DFT results

| crystal | symmetry | case | theory | remark | result |
|---|---|---|---|---|---|
| baddeleyite-type O2Ti | - | fluorine incorporated on the oxygen sublattice (F(O)), Wyckoff 4e, x = 0.44, y = 0.18, z = 0.65 | r²SCAN with HSE06 band edges | further charges may be stable | (+/0) CTL above the VBM 3.42 eV; (+/0) CTL below the CBM 0.42 eV |
| wurtzite OZn | - | aluminum–copper defect pair (Al(Zn)–Cu(Zn)) | DFT-HSE06 | - | (+/0) CTL above the VBM 2.28 eV; (+/0) CTL below the CBM 0.25 eV |
| Rb3Sb2Br9 | P21/c | Sb vacancy, site 4e at 0.32 0.51 0.15 | r²SCAN+rVV10 with HSE06 band edges | further charges may be stable | (2-/3-) CTL above the VBM 1.73 eV; (2-/3-) CTL below the CBM 1.03 eV |
| diamond cubic Si | Fd-3m | gold–nitrogen defect pair (Au(Si)–N(Si)) | DFT-HSE06 | at or just beyond a band edge in HSE06 | (-/2-) CTL above the VBM 1.17 eV; (-/2-) CTL below the CBM -0.03 eV |
| CaSi(BO3)2 | R-3 | interstitial O | DFT-HSE06 | - | (2+/0) CTL above the VBM 0.54 eV; (2+/0) CTL below the CBM 7.31 eV; (0/-) CTL above the VBM 3.54 eV; (0/-) CTL below the CBM 4.31 eV; (-/2-) CTL above the VBM 3.86 eV; (-/2-) CTL below the CBM 3.99 eV |
| HfO4Zr | Pc | yttrium incorporated on the hafnium sublattice (Y(Hf)), ordered arrangement of the alloy atoms | PBE0 | - | (0/-) CTL above the VBM 0.98 eV |
| MgZn2O3 | Imm2 | Mg vacancy | r²SCAN with HSE06 band edges | further charges may be stable | (-/2-) CTL above the VBM 2.17 eV; (-/2-) CTL below the CBM 1.04 eV |
| AlGa4Sb5 | R3m | manganese incorporated on the gallium sublattice (Mn(Ga)), crystallographic site 3a located at 0, 0, 0.2 | r²SCAN+rVV10 with HSE06 band edges | - | (0/-) CTL above the VBM 0.02 eV; (0/-) CTL below the CBM 0.94 eV |
| Mg2SnSiAs4 | I-4 | P on Si's site | DFT-HSE06 | - | (+/0) CTL above the VBM 1.57 eV; (+/0) CTL below the CBM 0.33 eV; (0/-) CTL above the VBM 1.65 eV; (0/-) CTL below the CBM 0.24 eV |
| AlInP2 | I-42d | vacancy on the aluminum sublattice (V(Al)) | DFT-HSE06 | - | (3+/+) CTL above the VBM 0.53 eV; (3+/+) CTL below the CBM 1.83 eV; (2-/3-) CTL above the VBM 1.51 eV; (2-/3-) CTL below the CBM 0.84 eV |
| Al2GaN3 | Cc | nitrogen-on-gallium antisite defect (N(Ga)) | DFT-HSE06 | - | (-/2-) CTL above the VBM 3.98 eV; (-/2-) CTL below the CBM 0.58 eV |
| sulvanite-type Cu3S4Ta | - | vacancy on the sulfur sublattice (V(S)) | DD-RSH-CAM | - | (+/0) CTL above the VBM 1.16 eV; (+/0) CTL below the CBM 2.44 eV; (0/-) CTL above the VBM 3.20 eV; (0/-) CTL below the CBM 0.40 eV |
| Cs2ZrF6 | P-3m1 | interstitial F | r²SCAN with HSE06 band edges | - | (0/-) CTL above the VBM 4.19 eV; (0/-) CTL below the CBM 5.03 eV |
| Hf3O8Ti | P-1 | aluminum incorporated on the titanium sublattice (Al(Ti)) | DD-RSH-CAM | - | (+/0) CTL above the VBM 1.66 eV; (+/0) CTL below the CBM 4.25 eV; (0/-) CTL above the VBM 1.80 eV; (0/-) CTL below the CBM 4.11 eV |
| Rb2(OH)Br | P21/m | S on Br's site | DD-RSH-CAM | - | (+/0) CTL above the VBM 2.30 eV; (+/0) CTL below the CBM 5.35 eV; (0/-) CTL above the VBM 4.47 eV; (0/-) CTL below the CBM 3.18 eV |
| monoclinic HfO2 | P21/c | indium–sulfur defect pair (In(Hf)–S(O)) | DFT-r2SCAN | a level of In_Hf–S_O may be missing | (3+/+) CTL above the VBM 1.01 eV; (+/-) CTL above the VBM 1.39 eV |
| lithium niobite (LiNbO2) | - | vacancy on the lithium sublattice (V(Li)) | r²SCAN with HSE06 band edges | - | (0/-) CTL above the VBM 0.04 eV; (0/-) CTL below the CBM 2.36 eV |
| beta-Si3N4 | P63/m | O on N's site next to interstitial H | DFT-r2SCAN | the host may rearrange around O_N–H_i(-4); some electrons of O_N–H_i(-4) may be the host's own; O_N–H_i(-4) may not be converged | (2-/4-) CTL above the VBM 4.79 eV |
| wurtzite GaN | P63mc | carbon–indium defect pair (C(Ga)–In(Ga)) | DFT-r2SCAN | - | (2+/+) CTL above the VBM -0.01 eV; (+/0) CTL above the VBM 2.29 eV |
| Ba2C6CaN6O6 | R-3 | oxygen-on-nitrogen antisite defect (O(N)) | DD-RSH-CAM | - | (+/-) CTL above the VBM 5.55 eV; (+/-) CTL below the CBM 2.26 eV |
| rutile GeO2 | P42/mnm | vacancy–hydrogen defect pair (V(Ge)–H(i)) | PBE0 | v_Ge–H_i can rearrange into a lower defect | (2-/3-) CTL above the VBM 2.11 eV |
| C | Fd-3m | boron–magnesium defect pair (B(C)–Mg(C)) | DFT-HSE06 | - | (+/0) CTL above the VBM 1.32 eV; (+/0) CTL below the CBM 3.99 eV; (0/-) CTL above the VBM 2.10 eV; (0/-) CTL below the CBM 3.21 eV; (-/2-) CTL above the VBM 4.10 eV; (-/2-) CTL below the CBM 1.21 eV |
| Li4O5Se | C2/c | thulium incorporated on the lithium sublattice (Tm(Li)), frac. coords [0.11, 0.17, 0.44], Wyckoff symbol 8f | r²SCAN with HSE06 band edges | further charges may be stable; 4f levels left out | (2+/0) CTL above the VBM 2.48 eV; (2+/0) CTL below the CBM 2.32 eV |
| BaThBr6 | Pmma | K on Ba's site | r²SCAN+rVV10 with HSE06 band edges | further charges may be stable | (0/-) CTL above the VBM 0.93 eV; (0/-) CTL below the CBM 3.06 eV |
| AlGaSb2 | I-42d | hydrogen in an interstitial position (H(i)) | r²SCAN+rVV10 with HSE06 band edges | - | (+/-) CTL above the VBM 0.38 eV; (+/-) CTL below the CBM 1.03 eV |
| Rh2O3(II)-type Ga2O3 | - | vacancy on the gallium sublattice (V(Ga)) | DFT-HSE06 | - | (+/-) CTL above the VBM 1.95 eV; (+/-) CTL below the CBM 2.34 eV; (-/3-) CTL above the VBM 2.14 eV; (-/3-) CTL below the CBM 2.16 eV |
| KDyS2 | R-3m | K vacancy | r²SCAN+rVV10 with HSE06 band edges | 4f levels left out | (+/0) CTL above the VBM 0.23 eV; (+/0) CTL below the CBM 2.99 eV; (0/-) CTL above the VBM 0.34 eV; (0/-) CTL below the CBM 2.88 eV |
| tetragonal CuMg2AlSe4 | I-42m | Er-on-Cu substitution | r²SCAN with HSE06 band edges | 4f levels left out | (2+/+) CTL above the VBM 1.77 eV; (2+/+) CTL below the CBM 0.94 eV |
| magnesite (CMgO3) | - | fluorine incorporated on the oxygen sublattice (F(O)) | DD-RSH-CAM | - | (+/0) CTL above the VBM 5.99 eV; (+/0) CTL below the CBM 4.15 eV; (0/-) CTL above the VBM 7.16 eV; (0/-) CTL below the CBM 2.98 eV |
| CoO6Sr2Ta | Fm-3m | lanthanum incorporated on the strontium sublattice (La(Sr)) | DFT-HSE06 | further charges may be stable | (+/0) CTL above the VBM 2.99 eV; (+/0) CTL below the CBM 0.99 eV |
| Ga2O4Sr | P21/c | oxygen self-interstitial (O(i)) | DFT-HSE06 | - | (+/0) CTL above the VBM 1.04 eV; (+/0) CTL below the CBM 3.53 eV; (0/2-) CTL above the VBM 2.64 eV; (0/2-) CTL below the CBM 1.93 eV |
| Sb2Te3 | C2/m | vacancy on the antimony sublattice (V(Sb)), 4i position, fractional coordinates 0.02, 0, 0.29 | r²SCAN+rVV10 with HSE06 band edges | - | (+/-) CTL above the VBM 0.18 eV; (+/-) CTL below the CBM 0.33 eV; (-/3-) CTL above the VBM 0.21 eV; (-/3-) CTL below the CBM 0.31 eV |